DFT results

Compound  Space group  Case  Functional  Result
WNi3  #194  biaxial ε∥ = +1.2%, (11-20) plane  r2SCAN meta-GGA  lattice constant a 5.072 Å; lattice constant c 4.291 Å; density 12.64 g/cm³; mean distance to the nearest neighbour 2.491 Å; shortest distance from Ni to its first shell of neighbours 2.486 Å; longest distance from Ni to its first shell of neighbours 2.602 Å
Ba2AuCuAs2  #187  at p = 6 GPa  r2SCAN meta-GGA  lattice constant a 4.377 Å; lattice constant c 8.765 Å; density 7.823 g/cm³; mean distance to the nearest neighbour 2.793 Å
Ag4C4N4Te3S  #6  biaxial ε∥ = +4.5%, (001) plane  GGA-PBEsol  lattice constant a 7.757 Å; lattice constant b 4.683 Å; lattice constant c 11.72 Å; density 3.711 g/cm³; mean distance to the nearest neighbour 1.616 Å; shortest distance from Ag to its first shell of neighbours 2.167 Å
CSi5  R32  -1% biaxial strain in the (0001) plane  HSE06 hybrid DFT  lattice constant a 6.103 Å; lattice constant c 17.63 Å; density 2.670 g/cm³; mean distance to the nearest neighbour 2.018 Å; shortest distance from C to its first shell of neighbours 1.722 Å; longest distance from C to its first shell of neighbours 1.722 Å